First-principles data

Task: estimate the HSE06 with spin–orbit coupling result for holes in Ba3Ti2O7 (I4/mmm).
Answer: Seebeck coefficient at 300 K (doping 1e+18 per cm³) 785 μV/K, Seebeck coefficient at 300 K (doping 1e+19 per cm³) 587 μV/K, Seebeck coefficient at 300 K (doping 1e+20 per cm³) 390 μV/K and Seebeck coefficient at 300 K (doping 1e+21 per cm³) 200 μV/K

Q: What does r2SCAN with spin–orbit coupling give for mobile electrons in Al3C3Sc (P63/mmc) (remark: The undoped crystal's own electrons and holes change the coefficient by 10 μV/K or more up to 10¹⁹ per cm³ at 600 K and up to 10²⁰ at 900 K, and the second set's often at heavier doping and lower temperature too. Those values hang on the gap, and on giving electrons and holes the same relaxation time. r2SCAN usually makes a gap too narrow. HSE06 gives these bands a gap of 0.74 eV)?
A: The Seebeck coefficient at 300 K (doping 1e+18 per cm³) is -500 μV/K, the Seebeck coefficient at 300 K (doping 1e+19 per cm³) is -311 μV/K, the Seebeck coefficient at 300 K (doping 1e+20 per cm³) is -134 μV/K and the Seebeck coefficient at 300 K (doping 1e+21 per cm³) is -40 μV/K.

Task: estimate the r2SCAN with spin–orbit coupling result for holes in HfMg2O4 (C2/m).
Answer: Seebeck coefficient at 300 K (doping 1e+18 per cm³) 556 μV/K, Seebeck coefficient at 300 K (doping 1e+19 per cm³) 360 μV/K, Seebeck coefficient at 300 K (doping 1e+20 per cm³) 177 μV/K and Seebeck coefficient at 300 K (doping 1e+21 per cm³) 74 μV/K

Q: What does r2SCAN with spin–orbit coupling give for holes in AlBaFO4Sr2 (I4/mcm)?
A: The Seebeck coefficient at 300 K (doping 1e+18 per cm³) is 673 μV/K, the Seebeck coefficient at 300 K (doping 1e+19 per cm³) is 475 μV/K, the Seebeck coefficient at 300 K (doping 1e+20 per cm³) is 280 μV/K and the Seebeck coefficient at 300 K (doping 1e+21 per cm³) is 112 μV/K.

Q: What does r2SCAN with spin–orbit coupling give for holes in SbO2F (Cc) (remark: The holes are so heavy that they may hop rather than move in bands, which the calculation assumes)?
A: The Seebeck coefficient at 300 K (doping 1e+18 per cm³) is 768 μV/K, the Seebeck coefficient at 300 K (doping 1e+19 per cm³) is 569 μV/K, the Seebeck coefficient at 300 K (doping 1e+20 per cm³) is 373 μV/K and the Seebeck coefficient at 300 K (doping 1e+21 per cm³) is 192 μV/K.

Q: What does r2SCAN with spin–orbit coupling give for holes in AsBeNa (P63/mmc)?
A: The Seebeck coefficient at 300 K (doping 1e+18 per cm³) is 457 μV/K, the Seebeck coefficient at 300 K (doping 1e+19 per cm³) is 265 μV/K, the Seebeck coefficient at 300 K (doping 1e+20 per cm³) is 113 μV/K and the Seebeck coefficient at 300 K (doping 1e+21 per cm³) is 47 μV/K.

Task: estimate the HSE06 with spin–orbit coupling result for mobile electrons in ordered MgTe0.5Se0.5 (P3m1).
Answer: Seebeck coefficient at 300 K (doping 1e+18 per cm³) -298 μV/K, Seebeck coefficient at 300 K (doping 1e+19 per cm³) -124 μV/K and Seebeck coefficient at 300 K (doping 1e+20 per cm³) -32 μV/K

Task: estimate the r2SCAN with spin–orbit coupling result for holes in SrCaZnN2 (I4mm) (remark: The undoped crystal's own electrons and holes change the coefficient by 10 μV/K or more up to 10¹⁸ per cm³ at 900 K, and the second set's often at heavier doping and lower temperature too. Those values hang on the gap, and on giving electrons and holes the same relaxation time. r2SCAN usually makes a gap too narrow. HSE06 gives these bands a gap of 1.68 eV).
Answer: Seebeck coefficient at 300 K (doping 1e+18 per cm³) 613 μV/K, Seebeck coefficient at 300 K (doping 1e+19 per cm³) 416 μV/K, Seebeck coefficient at 300 K (doping 1e+20 per cm³) 228 μV/K and Seebeck coefficient at 300 K (doping 1e+21 per cm³) 71 μV/K